First-principles data

## low cristobalite (SiO2)
r2SCAN results
ΔE (vs. C2/c phase): -1.53 meV atom⁻¹